DFT results

[mTASK] InGaAl5P7 in R3m, rhombohedral: calculated band gap = 2.19 eV